In2IrSm [Cmcm, no. 63], recoil-free γ-ray resonance absorption by iridium-193 | r2SCAN | QS(Ir) 1.91 mm/s | principal component of the electric field gradient at the iridium site 11.5 ×10²¹ V/m² | η_Q(Ir) 0.71
tetragonal erbium pyrogermanate, aluminum substitutional on germanium, at the allowed chemical potentials that minimize its formation energy | r2SCAN with HSE06 band edges (remark: further charges may be stable) | formation energy for E_F in the middle of the band gap 0.71 eV
cubic Ag2O(100)/orthorhombic Ag3PS4(100) junction | r2SCAN+rVV10 | ideal work of separation (W_sep) 0.86 J/m^2 | interfacial dipole 0.65 eV
HgNa2F6 [Pnnm, no. 58] | r2SCAN | principal component of the electric field gradient at the mercury site 5.20 ×10²¹ V/m² | η_Q(Hg) 0.99